Simulation summary

With DFT (PBEsol), we obtain for monoclinic InBAlN$_3$ (#4) (-3.6% [010] uniaxial strain) an energy difference ΔE with respect to the unstrained lattice of 12.50 meV atom⁻¹ and a uniaxial stress (+ tensile, − compressive) of -10.87 GPa.
With PET-OMAD-S+D3(BJ) (machine-learned potential), we obtain for orthorhombic barium lead zirconium oxide BaPbZr$_2$O$_6$ (#38) (-3% equibiaxial strain in (100)) an energy difference ΔE with respect to the unstrained lattice of 28.90 meV atom⁻¹ and a mean biaxial stress (tension positive) of -11.60 GPa.
With PET-OMat-S (machine-learned potential), we obtain for TiHfCN (P4/mmm) (-1% biaxial strain in the (001) plane) an energy difference ΔE with respect to the unstrained lattice of 3.881 meV atom⁻¹ and a mean biaxial stress (tension positive) of -5.705 GPa.
Calculations on trigonal WSeTe (#156) (-2.4% equibiaxial strain in (0001)) with rev-vdW-DF2 yield an energy difference ΔE with respect to the unstrained lattice of 16.43 meV atom⁻¹ and a mean biaxial stress (tension positive) of -4.935 GPa.
Calculations on Al4P3Sb (R3m) (-2% uniaxial strain along [0001]) with GFN1-xTB (tight binding) yield an energy difference ΔE with respect to the unstrained lattice of 3.272 meV atom⁻¹ and a uniaxial stress (+ tensile, − compressive) of -2.326 GPa.
Calculations on rutile VO2 (P42/mnm) (+1% biaxial strain in the (001) plane) with PET-OMAD-S (machine-learned potential) yield an energy difference ΔE with respect to the unstrained lattice of 2.532 meV atom⁻¹ and a mean biaxial stress (tension positive) of 4.327 GPa.
With DFT (PBE), we obtain for rhombohedral Ge$_3$Si$_3$N$_8$ (#146) (+0.75% equibiaxial strain in (0001)) an energy difference ΔE with respect to the unstrained lattice of 1.772 meV atom⁻¹ and a mean biaxial stress (tension positive) of 3.678 GPa.
Calculations on Cu2CdSn (P-6m2) (+2.4% biaxial strain in the (11-20) plane) with DFT (PBEsol) (remark: doubtful) yield an energy difference ΔE with respect to the unstrained lattice of 2.770 meV atom⁻¹.
Calculations on 3C-germanium carbide (+2% equibiaxial strain in (001)) with PET-OMat-S (machine-learned potential) yield an energy difference ΔE with respect to the unstrained lattice of 9.535 meV atom⁻¹ and a mean biaxial stress (tension positive) of 6.131 GPa.
Calculations on Cu3Sn (P63/mmc) (-1.5% uniaxial strain along [1-100]) with DFT (PBEsol) (remark: doubtful: the k-mesh, or the interpolation on it, may be too coarse) yield an energy difference ΔE with respect to the unstrained lattice of 0.626 meV atom⁻¹.
With PET-OMAD-S (machine-learned potential), we obtain for cubic strontium hexaboride (SrB$_6$) (#221) (-2.4% uniaxial deformation along [110], cell otherwise fixed) an energy difference ΔE with respect to the unstrained lattice of 5.608 meV atom⁻¹ and a uniaxial stress (+ tensile, − compressive) of -7.259 GPa.
With PET-MAD-S 1.6 (machine-learned potential), we obtain for IrPtSi2 (P21/m) (+0.5% biaxial strain in the (010) plane) an energy difference ΔE with respect to the unstrained lattice of 0.757 meV atom⁻¹ and a mean biaxial stress (tension positive) of 1.664 GPa.